LAK on r²SCAN geometries run on reduced-density amorphous InGaZnO₄ (ρ = 5.24 g cm⁻³), In atom (neighbours O at 2.00, 2.18, 2.21 and 2.22 Å; nearest metal In at 3.03 Å; 2.19 Å from the defect) with the most spin in its sphere at an O vacancy (charge +1; the missing O was bonded to 2 In and 2 Zn; nearest metals In at 2.2 Å, Zn at 2.4 Å, In at 2.5 Å, Zn at 2.6 Å and Ga at 3.7 Å) (remark: not checked against measurements; a learned potential made the glass; the isotropic part lacks core polarization; this form is never the stable one in HSE06) finished: isotropic hyperfine interaction with the indium-115 nucleus = 2298 MHz, ¹¹⁵In hyperfine interaction along the principal axis of weakest coupling = 2232 MHz, intermediate-magnitude principal value of the ¹¹⁵In hyperfine tensor = 2240 MHz, ¹¹⁵In A-tensor principal value (largest by absolute value) = 2421 MHz
DFT (PBEsol) run on a single Rh adatom at a B step (with a triangular microfacet), with Ge in every second site of its edge, of Rh(111) (remark: the same calculation in r2SCAN+rVV10 missed its lab check on barriers; the adatom is metastable, as it's lower once it enters or rearranges the surface; the added element's arrangement is assumed) finished: upper-terrace surface diffusion activation energy, hop mechanism = 0.194 eV, E_a for hopping along the step foot = 0.760 eV, step-edge crossing barrier for a downward hop, referenced to the adatom at the upper edge = 0.610 eV, Ehrlich-Schwoebel (ES) barrier, hopping mechanism, as descent saddle minus terrace saddle = 0.211 eV, push-out barrier for step descent, from the upper edge = 0.043 eV, additional step-edge barrier for exchange descent, taken as descent saddle energy minus terrace saddle energy = -0.356 eV
r²SCAN+rVV10 run on carbon-doped oxide (SiCOH) with one CH3 per Si (amorphous Si₂₂C₂₂O₃₃H₆₆ model), reaction Si-O + HF → Si-F + H-O of one molecule with one Si-O bond, single site chosen for a low-energy transition state: bond length 1.64 Å, Si under attack with 2 O and 2 C neighbors, departing O with 2 Si neighbors and a bond angle of 137° (remark: the glass is a bond-switching model; the highest of 2 saddles) finished: calculated electronic gap of the cell at k = 0 in the transition state (TS) = 5.78 eV
r²SCAN-D4//ωB97X-D3(BJ) run on gas-phase ion-pair formation e⁻ + GaMeI2 → GaMeI⁺ + I⁻ + e⁻ (remark: not checked against measurements) finished: thermochemical onset at 0 K = 6.85 eV